Calculated properties

At the harmonic transition-state theory on r2SCAN+rVV10//rev-vdW-DF2 level, the conversion of adsorbed CH3CH2OH to adsorbed CH3CH2O plus adsorbed hydrogen on Rh(111) covered beforehand by 1.3 hfac per nm² (1.57 nm² cell, hfac: hexafluoroacetylacetonate) (remark: the same calculation in rev-vdW-DF2 missed its lab check on clean surfaces' barriers; the slab's lower magnetic state isn't used) shows a log10 of the forward rate coefficient in s⁻¹ at 200 °C of 2.8, a log10 of the forward rate coefficient in s⁻¹ at 300 °C of 4.6, a log10 of the forward rate coefficient in s⁻¹ at 400 °C of 5.8 and a log10 of the reverse rate coefficient in s⁻¹ per surface site at 300 °C, for unit coverages of the reacting species of 3.1.
At the harmonic transition-state theory on r2SCAN+rVV10//rev-vdW-DF2 level, the surface dissociation step CH3N(CH2)CH3* + * → CH3N(CH)CH3* + H* on Al/Ru-terminated RuAl(110) (remark: the same calculation in rev-vdW-DF2 missed its lab check on barriers; the slab's lower magnetic state isn't used) shows a log10 of the forward rate coefficient in s⁻¹ at 200 °C of 11.7, a log10 of the forward rate coefficient in s⁻¹ at 300 °C of 11.9, a log10 of the forward rate coefficient in s⁻¹ at 400 °C of 12.1 and a log10 of the reverse rate coefficient in s⁻¹ per surface site at 300 °C, for unit coverages of the reacting species of 7.1.
At the harmonic transition-state theory on RPBE//rev-vdW-DF2 level, the reaction Si3H8* + Br* → SiH3SiH2SiH2* + HBr* on Si-terminated NbSi2(10-12) precovered with 6.5 Br per nm² (1.53 nm² cell) (remark: the surface itself rearranges; an adsorbed state may be short-lived; the layer rearranges into a higher form than its reference, and a lower one may exist; only an estimate, as no saddle converged) shows a base-10 logarithm of the per-site forward rate constant in s⁻¹ at 200 °C and unit coverages of -15.6, a base-10 logarithm of the per-site forward rate constant in s⁻¹ at 300 °C and unit coverages of -10.8, a base-10 logarithm of the per-site forward rate constant in s⁻¹ at 400 °C and unit coverages of -7.5 and a log10 of the reverse rate coefficient in s⁻¹ per surface site at 300 °C, for unit coverages of the reacting species of -3.7.
According to harmonic transition-state theory on RPBE//rev-vdW-DF2, the reaction Si(CH3)3(OC(CH3)(CHC(CH3)(O)))* → Si(CH3)2(OC(CH3)(CHC(CH3)(O)))* + CH3* on Pt(111) (remark: the reactant is unbound in this method, so this means little) has a log10 of the forward rate coefficient in s⁻¹ at 200 °C of -4.8, a log10 of the forward rate coefficient in s⁻¹ at 300 °C of -2.0 and a log10 of the forward rate coefficient in s⁻¹ at 400 °C of 0.0.
At the harmonic transition-state theory on optB88-vdW//rev-vdW-DF2 level, the reaction Si2H6* → 2 SiH3* on Si-terminated IrSi(011) (axes b < a < c) precovered with 7.6 Si per nm² (1.57 nm² surface supercell) (remark: the same calculation in rev-vdW-DF2 missed its lab check on clean surfaces' barriers) shows a log10 of the forward rate coefficient in s⁻¹ at 200 °C of 3.3, a log10 of the forward rate coefficient in s⁻¹ at 300 °C of 4.7, a log10 of the forward rate coefficient in s⁻¹ at 400 °C of 5.8, a log10 of the reverse rate coefficient in s⁻¹ per surface site at 300 °C, for unit coverages of the reacting species of -3.8 and a log10 of the reactive sticking coefficient at 300 °C of -6.4.
According to harmonic transition-state theory on RPBE//rev-vdW-DF2, the forward step from cyclo[CCCH2CHCHCHCHCH]* to cyclo[CCCH2CCHCHCHCH]* + H* on the Al/Cu-terminated (101) surface of θ-CuAl2 has a log10 of the forward rate coefficient in s⁻¹ at 200 °C of -3.2, a log10 of the forward rate coefficient in s⁻¹ at 300 °C of -0.3, a log10 of the forward rate coefficient in s⁻¹ at 400 °C of 1.8 and a log10 of the reverse rate coefficient in s⁻¹ per surface site at 300 °C, for unit coverages of the reacting species of 5.9.
At the harmonic transition-state theory on optB88-vdW//rev-vdW-DF2 level, the surface reaction Mo(acac)3* -> Mo(CH3C(O)CC(CH3)O)(acac)2* + H* on the (110) surface of Mo precovered with 9.1 H per nm² (1.75 nm² cell, acac: acetylacetonate) (remark: the same calculation in rev-vdW-DF2 missed its lab check on clean surfaces' barriers; may be too fast, as any rise to the separated fragments isn't counted) shows a log10 of the forward rate coefficient in s⁻¹ at 200 °C of 7.0, a log10 of the forward rate coefficient in s⁻¹ at 300 °C of 8.1, a log10 of the forward rate coefficient in s⁻¹ at 400 °C of 8.9 and a log10 of the reactive sticking coefficient at 300 °C, neglecting site blocking by the layer of 0.0.
At the harmonic transition-state theory on RPBE//rev-vdW-DF2 level, the reaction Ru(CH2CHCH2)2(cod)* → Ru(CH2CHCH2)(CH2CCH2)(cod)* + H* on Ru(0001) precovered with 7.5 NH per nm² (1.59 nm² cell, cod: 1,5-cyclooctadiene) (remark: the layer has a lower arrangement that the search missed; may be too fast, as any rise to the separated fragments isn't counted; the reactant is unbound in this method, so this means little) shows a log10 of the forward rate coefficient in s⁻¹ at 200 °C of -3.2, a log10 of the forward rate coefficient in s⁻¹ at 300 °C of -0.4 and a log10 of the forward rate coefficient in s⁻¹ at 400 °C of 1.6.
According to harmonic transition-state theory on rev-vdW-DF2, CHC(ads) → C2(ads) + H(ads) over Si-precovered (14.4 per nm²) Ru/Si-terminated RuSi(110) of the CsCl type (0.97 nm² surface supercell) (remark: this method missed its lab check on clean surfaces' barriers; an adsorbed state may be short-lived; the barrier may be too high, as the path starts above the reactants' lowest state; the surface itself rearranges) has a log10 of the forward rate coefficient in s⁻¹ at 200 °C of -6.2, a log10 of the forward rate coefficient in s⁻¹ at 300 °C of -2.7 and a log10 of the forward rate coefficient in s⁻¹ at 400 °C of -0.2.
At the harmonic transition-state theory on r2SCAN+rVV10//rev-vdW-DF2 level, the reaction Si3H8* → SiH3SiH2* + SiH3* on Ni/Si-terminated NiSi(111) precovered with 1.9 dmap per nm² (1.54 nm² cell, dmap: 1-dimethylamino-2-propoxide) (remark: the same calculation in rev-vdW-DF2 missed its lab check on clean surfaces' barriers; an adsorbed state may be short-lived; it may split as it lands; the layer has a lower arrangement that the search missed; getting through the layer probably has a higher barrier; only an estimate, as no saddle converged) shows a log10 of the forward rate coefficient in s⁻¹ at 200 °C of 7.8, a log10 of the forward rate coefficient in s⁻¹ at 300 °C of 8.2 and a log10 of the forward rate coefficient in s⁻¹ at 400 °C of 8.5.
According to harmonic transition-state theory on rev-vdW-DF2, the reaction IrO(Cp)* → IrO* + (Cp)* on Ir(111) (remark: this method missed its lab check on barriers; an adsorbate's ring lies on the surface, and has nearly left its metal) has a log10 of the forward rate coefficient in s⁻¹ at 200 °C of 7.6, a log10 of the forward rate coefficient in s⁻¹ at 300 °C of 8.5 and a log10 of the forward rate coefficient in s⁻¹ at 400 °C of 9.2.
At the harmonic transition-state theory on optB88-vdW//rev-vdW-DF2 level, the reaction Co(iPr-amd)2* → Co(CH3CH(CH2)NC(CH3)NCH(CH3)CH3)(iPr-amd)* + H* on Co/Si-terminated CoSi(100) precovered with 10.2 H per nm² (1.56 nm² cell, iPr-amd: N,N'-diisopropylacetamidinate) (remark: the same calculation in rev-vdW-DF2 missed its lab check on clean surfaces' barriers; close to its periodic image, so may depend on the cell's size; may be too fast, as any rise to the separated fragments isn't counted) shows a log10 of the forward rate coefficient in s⁻¹ at 200 °C of 3.7, a log10 of the forward rate coefficient in s⁻¹ at 300 °C of 5.2 and a log10 of the forward rate coefficient in s⁻¹ at 400 °C of 6.3.